Simulation summary

According to r2SCAN meta-GGA, Ti4TaIn (space group C2/m) has a plasma frequency of 2.38 eV, a rms Fermi velocity of 1.96 ×10⁵ m/s, a resistivity times mean free path of 18.2 ×10⁻¹⁶ Ω m², a lowest plasma frequency of 1.91 eV, a highest plasma frequency of 2.92 eV and a resistivity times mean free path along best axis of 12.6 ×10⁻¹⁶ Ω m². According to r2SCAN meta-GGA, La$_{3}$NiRh$_{2}$InSn$_{2}$ (space group Amm2, no. 38) has a plasma frequency of 2.87 eV, a rms Fermi velocity of 3.13 ×10⁵ m/s, a resistivity times mean free path of 20.7 ×10⁻¹⁶ Ω m², a lowest plasma frequency of 2.41 eV, a highest plasma frequency of 3.38 eV and a resistivity times mean free path along best axis of 15.8 ×10⁻¹⁶ Ω m². At the r2SCAN meta-GGA level, VMo$_{2}$Cr (space group Fm$\bar{3}$m, no. 225) shows a plasma frequency of 6.88 eV, a rms Fermi velocity of 6.52 ×10⁵ m/s and a resistivity times mean free path of 7.54 ×10⁻¹⁶ Ω m². At the r2SCAN meta-GGA level, HfTa$_{5}$C$_{5}$ (space group C2/m, no. 12) shows a plasma frequency of 3.85 eV, a rms Fermi velocity of 4.96 ×10⁵ m/s, a resistivity times mean free path of 18.1 ×10⁻¹⁶ Ω m², a lowest plasma frequency of 3.41 eV, a highest plasma frequency of 4.13 eV and a resistivity times mean free path along best axis of 16.3 ×10⁻¹⁶ Ω m². At the r2SCAN meta-GGA level, CaCuSi$_{2}$ (space group P2$_{1}$/m, no. 11) shows a plasma frequency of 3.64 eV, a rms Fermi velocity of 6.99 ×10⁵ m/s, a resistivity times mean free path of 27.7 ×10⁻¹⁶ Ω m², a lowest plasma frequency of 1.62 eV, a highest plasma frequency of 5.14 eV and a resistivity times mean free path along best axis of 14.3 ×10⁻¹⁶ Ω m². According to r2SCAN meta-GGA, Y2B3C2 (space group Cmmm) has a plasma frequency of 4.69 eV, a rms Fermi velocity of 5.85 ×10⁵ m/s, a resistivity times mean free path of 13.8 ×10⁻¹⁶ Ω m², a lowest plasma frequency of 4.07 eV, a highest plasma frequency of 5.46 eV and a resistivity times mean free path along best axis of 10.3 ×10⁻¹⁶ Ω m². At the r2SCAN meta-GGA level, Co5Ni2Rh (space group Pmmn) shows a plasma frequency of 4.81 eV, a rms Fermi velocity of 4.27 ×10⁵ m/s, a resistivity times mean free path of 11.7 ×10⁻¹⁶ Ω m², a lowest plasma frequency of 4.67 eV, a highest plasma frequency of 4.89 eV and a resistivity times mean free path along best axis of 10.2 ×10⁻¹⁶ Ω m². According to r2SCAN meta-GGA, Pd3Ag2Sb2 (space group R-3m) has a plasma frequency of 5.32 eV, a rms Fermi velocity of 9.88 ×10⁵ m/s, a resistivity times mean free path of 17.7 ×10⁻¹⁶ Ω m², a lowest plasma frequency of 2.44 eV, a highest plasma frequency of 6.28 eV and a resistivity times mean free path along best axis of 12.8 ×10⁻¹⁶ Ω m². At the r2SCAN meta-GGA level, MgAu$_{2}$Zn (space group Fm$\bar{3}$m, no. 225) shows a plasma frequency of 8.84 eV, a rms Fermi velocity of 14.4 ×10⁵ m/s and a resistivity times mean free path of 9.14 ×10⁻¹⁶ Ω m². At the r2SCAN meta-GGA level, Zn2In2F7 (space group C2/m) shows a plasma frequency of 2.16 eV, a rms Fermi velocity of 3.88 ×10⁵ m/s, a resistivity times mean free path of 42.0 ×10⁻¹⁶ Ω m², a lowest plasma frequency of 0.64 eV, a highest plasma frequency of 3.61 eV and a resistivity times mean free path along best axis of 15.0 ×10⁻¹⁶ Ω m². According to r2SCAN meta-GGA, Ba3Rh7Zn2 (space group R-3m) has a plasma frequency of 2.93 eV, a rms Fermi velocity of 2.80 ×10⁵ m/s, a resistivity times mean free path of 17.2 ×10⁻¹⁶ Ω m², a lowest plasma frequency of 1.58 eV, a highest plasma frequency of 3.41 eV and a resistivity times mean free path along best axis of 12.9 ×10⁻¹⁶ Ω m². At the r2SCAN meta-GGA level, LaNiRhSnP (space group P4/nmm, no. 129) shows a plasma frequency of 3.46 eV, a rms Fermi velocity of 3.77 ×10⁵ m/s, a resistivity times mean free path of 17.9 ×10⁻¹⁶ Ω m², a lowest plasma frequency of 3.43 eV, a highest plasma frequency of 3.52 eV and a resistivity times mean free path along best axis of 17.5 ×10⁻¹⁶ Ω m². At the r2SCAN meta-GGA level, YScZr (space group C2/m, no. 12) shows a plasma frequency of 2.36 eV, a rms Fermi velocity of 2.28 ×10⁵ m/s, a resistivity times mean free path of 21.5 ×10⁻¹⁶ Ω m², a lowest plasma frequency of 1.80 eV, a highest plasma frequency of 3.07 eV and a resistivity times mean free path along best axis of 13.8 ×10⁻¹⁶ Ω m². At the r2SCAN meta-GGA level, Sr2ZnIn3 (space group Pmm2) shows a plasma frequency of 4.57 eV, a rms Fermi velocity of 7.79 ×10⁵ m/s, a resistivity times mean free path of 19.5 ×10⁻¹⁶ Ω m², a lowest plasma frequency of 2.96 eV, a highest plasma frequency of 6.68 eV and a resistivity times mean free path along best axis of 9.68 ×10⁻¹⁶ Ω m². According to r2SCAN meta-GGA, Mn$_{2}$Pd$_{8}$Te (space group Immm, no. 71) has a plasma frequency of 3.29 eV, a rms Fermi velocity of 4.39 ×10⁵ m/s, a resistivity times mean free path of 20.9 ×10⁻¹⁶ Ω m², a lowest plasma frequency of 3.01 eV, a highest plasma frequency of 3.44 eV and a resistivity times mean free path along best axis of 17.9 ×10⁻¹⁶ Ω m². According to r2SCAN+U, Ba$_{3}$FeRu$_{2}$O$_{9}$ (space group P6$_{3}$mc, no. 186) has a plasma frequency of 1.74 eV, a rms Fermi velocity of 3.14 ×10⁵ m/s, a resistivity times mean free path of 51.5 ×10⁻¹⁶ Ω m², a lowest plasma frequency of 0.05 eV, a highest plasma frequency of 2.13 eV and a resistivity times mean free path along best axis of 34.4 ×10⁻¹⁶ Ω m². At the r2SCAN meta-GGA level, Sc$_{3}$MgS (space group Pm$\bar{3}$m, no. 221) shows a plasma frequency of 2.57 eV, a rms Fermi velocity of 3.17 ×10⁵ m/s and a resistivity times mean free path of 23.8 ×10⁻¹⁶ Ω m². According to r2SCAN meta-GGA, Ti$_{6}$FeNi$_{5}$ (space group P2/m, no. 10) has a plasma frequency of 3.71 eV, a rms Fermi velocity of 2.78 ×10⁵ m/s, a resistivity times mean free path of 11.3 ×10⁻¹⁶ Ω m², a lowest plasma frequency of 2.73 eV, a highest plasma frequency of 4.30 eV and a resistivity times mean free path along best axis of 8.49 ×10⁻¹⁶ Ω m². According to r2SCAN meta-GGA, Y$_{3}$SiS$_{2}$ (space group Immm, no. 71) has a plasma frequency of 4.06 eV, a rms Fermi velocity of 7.39 ×10⁵ m/s, a resistivity times mean free path of 22.7 ×10⁻¹⁶ Ω m², a lowest plasma frequency of 3.70 eV, a highest plasma frequency of 4.46 eV and a resistivity times mean free path along best axis of 20.1 ×10⁻¹⁶ Ω m². According to r2SCAN meta-GGA, Ca$_{3}$Zn$_{11}$ (space group Immm, no. 71) has a plasma frequency of 4.59 eV, a rms Fermi velocity of 6.32 ×10⁵ m/s, a resistivity times mean free path of 15.8 ×10⁻¹⁶ Ω m², a lowest plasma frequency of 4.12 eV, a highest plasma frequency of 5.26 eV and a resistivity times mean free path along best axis of 12.3 ×10⁻¹⁶ Ω m². At the r2SCAN meta-GGA level, Ba$_{2}$IrPdZn$_{6}$ (space group Fm$\bar{3}$m, no. 225) shows a plasma frequency of 3.56 eV, a rms Fermi velocity of 7.12 ×10⁵ m/s and a resistivity times mean free path of 30.3 ×10⁻¹⁶ Ω m². According to r2SCAN meta-GGA, Ag$_{6}$PtF$_{12}$ (space group R$\bar{3}$, no. 148) has a plasma frequency of 0.65 eV, a rms Fermi velocity of 0.78 ×10⁵ m/s, a resistivity times mean free path of 95.8 ×10⁻¹⁶ Ω m², a lowest plasma frequency of 0.50 eV, a highest plasma frequency of 0.71 eV and a resistivity times mean free path along best axis of 84.2 ×10⁻¹⁶ Ω m². At the r2SCAN meta-GGA level, L12 WCo$_{3}$ shows a plasma frequency of 3.45 eV, a rms Fermi velocity of 3.98 ×10⁵ m/s, a resistivity times mean free path of 19.5 ×10⁻¹⁶ Ω m² and a spin polarisation of current of -10 %. At the r2SCAN meta-GGA level, filled skutterudite LaCo$_{4}$P$_{12}$ shows a plasma frequency of 2.43 eV, a rms Fermi velocity of 2.59 ×10⁵ m/s and a resistivity times mean free path of 23.0 ×10⁻¹⁶ Ω m². At the r2SCAN meta-GGA level, V$_{3}$Fe$_{2}$Pt$_{3}$ (space group Immm, no. 71) shows a plasma frequency of 4.06 eV, a rms Fermi velocity of 3.66 ×10⁵ m/s, a resistivity times mean free path of 11.9 ×10⁻¹⁶ Ω m², a lowest plasma frequency of 2.83 eV, a highest plasma frequency of 5.17 eV and a resistivity times mean free path along best axis of 7.65 ×10⁻¹⁶ Ω m². At the r2SCAN+rVV10 level, Y$_{5}$Cu$_{2}$Te$_{2}$ (space group Cmce, no. 64) shows a plasma frequency of 1.44 eV, a rms Fermi velocity of 1.76 ×10⁵ m/s, a resistivity times mean free path of 45.3 ×10⁻¹⁶ Ω m², a lowest plasma frequency of 1.04 eV, a highest plasma frequency of 1.70 eV and a resistivity times mean free path along best axis of 33.1 ×10⁻¹⁶ Ω m². At the r2SCAN meta-GGA level, Ti$_{4}$Ir$_{3}$Pd (space group Pmma, no. 51) shows a plasma frequency of 3.19 eV, a rms Fermi velocity of 2.69 ×10⁵ m/s, a resistivity times mean free path of 14.4 ×10⁻¹⁶ Ω m², a lowest plasma frequency of 2.72 eV, a highest plasma frequency of 3.94 eV and a resistivity times mean free path along best axis of 9.89 ×10⁻¹⁶ Ω m². At the r2SCAN meta-GGA level, V$_{3}$W$_{4}$Cr (space group P4/mmm, no. 123) shows a plasma frequency of 6.50 eV, a rms Fermi velocity of 6.71 ×10⁵ m/s, a resistivity times mean free path of 8.65 ×10⁻¹⁶ Ω m², a lowest plasma frequency of 5.66 eV, a highest plasma frequency of 6.88 eV and a resistivity times mean free path along best axis of 7.70 ×10⁻¹⁶ Ω m². According to r2SCAN meta-GGA, Mg$_{3}$AgIn$_{4}$ (space group C2/m, no. 12) has a plasma frequency of 6.95 eV, a rms Fermi velocity of 10.5 ×10⁵ m/s, a resistivity times mean free path of 11.5 ×10⁻¹⁶ Ω m², a lowest plasma frequency of 6.38 eV, a highest plasma frequency of 7.59 eV and a resistivity times mean free path along best axis of 10.2 ×10⁻¹⁶ Ω m². According to r2SCAN meta-GGA, ZrMnC (space group P$\bar{6}$2m, no. 189) has a plasma frequency of 2.56 eV, a rms Fermi velocity of 2.49 ×10⁵ m/s, a resistivity times mean free path of 21.6 ×10⁻¹⁶ Ω m², a lowest plasma frequency of 1.84 eV, a highest plasma frequency of 3.59 eV and a resistivity times mean free path along best axis of 10.8 ×10⁻¹⁶ Ω m². At the r2SCAN+rVV10 level, ZnSb (space group Imm2) shows a plasma frequency of 5.29 eV, a rms Fermi velocity of 10.4 ×10⁵ m/s, a resistivity times mean free path of 21.3 ×10⁻¹⁶ Ω m², a lowest plasma frequency of 1.90 eV, a highest plasma frequency of 8.38 eV and a resistivity times mean free path along best axis of 10.2 ×10⁻¹⁶ Ω m². According to r2SCAN meta-GGA, Sr$_{2}$Pt$_{4}$SnGe$_{3}$ (space group P$\bar{4}$m2, no. 115) has a plasma frequency of 4.71 eV, a rms Fermi velocity of 6.44 ×10⁵ m/s, a resistivity times mean free path of 14.6 ×10⁻¹⁶ Ω m², a lowest plasma frequency of 2.77 eV, a highest plasma frequency of 5.43 eV and a resistivity times mean free path along best axis of 10.8 ×10⁻¹⁶ Ω m².